DFT results

Within r²SCAN, an In atom (bonded to 4 O and 1 H; to 5 O without the defect; 1.86 Å from the defect) at interstitial H (charge -1; as H on metal; nearest metals Zn at 1.7 Å, In at 1.8 Å, In at 2.6 Å, In at 3.3 Å and Ga at 3.7 Å) in amorphous In-Ga-Zn oxide (In:Ga:Zn = 3:2:1) (remark: such values missed their lab check, which had only other elements; a learned potential made the glass; usually not the lowest form at this charge) is found to have a ¹¹⁵In NMR quadrupolar coupling parameter C_Q of -149 MHz and a quadrupolar asymmetry of 0.11.